First-principles data

## Cu3Au-type MnNi3
PBEsol results
density of states within about 0.2 eV of the Fermi level: 1.137 states/eV per atom
mean Fermi velocity: 2.387 10⁵ m/s
spin polarisation near the Fermi level: 14.25 %
largest spin moment on one atom: 3.050 μB
expt.: ordered moment = 3.2 μB (for Mn, ordered alloy)

## rhombohedral Ag2InSnSb2 (R3m)
SCAN results
density of states within about 0.2 eV of the Fermi level: 0.387 states/eV per atom